Computed values

* an O vacancy near the interface of SiO2 on the polar faces of Al0.25Ga0.75N, 1.4 Å into the amorphous SiO2 from interface 1, the metal face, (0001), of Al0.25Ga0.75N against SiO2, at a site bonded to 1 Ga + 2 Si: HSE06 (remark: one site in one model; a metastable level; includes a wider rearrangement of the stack; the carrier is trapped on other atoms nearby; not converged with the cell's size; this method missed its lab check) E_t − E_v (+2/+1), Al0.25Ga0.75N 2.84 eV, thermodynamic transition level (+2/+1), energy below the conduction band edge of Al0.25Ga0.75N 0.88 eV, +2/+1 trap level above the valence band edge of amorphous SiO2 3.84 eV, thermodynamic transition level (+2/+1), energy below the conduction band minimum of amorphous SiO2 3.63 eV, E_t − E_v (+1/0), Al0.25Ga0.75N 2.81 eV, thermodynamic transition level (+1/0), energy below the conduction band edge of Al0.25Ga0.75N 0.91 eV
* N vacancy with added F near the interface of Si3N4 on the polar faces of Al0.25Ga0.75N, Al0.25Ga0.75N side of interface 1 with Si3N4 (Al0.25Ga0.75N(0001), metal polarity), distance 1.4 Å: HSE06 (remark: one site in one model; a metastable level; this method missed its lab check) E_t − E_v (+2/+1), Al0.25Ga0.75N 3.15 eV, E_t − E_v (+1/0), Al0.25Ga0.75N 2.47 eV